First-principles data

hexagonal In₂S₄Zn in P3̄m1, #164 was studied in HSE06+D3, where its formation energy equals -0.7 eV per atom. YCu4P2 in C2/c (no spin) was studied in DFT (r2SCAN), where its formation energy equals -0.6 eV per atom. Within DFT (r2SCAN), CHf₄O in P2₁/c, #14 is found to have a formation energy of -1.3 eV per atom. CoLa₆Tl₂ in Amm2, #38 was studied in r²SCAN+rVV10, where its formation energy equals -0.3 eV per atom.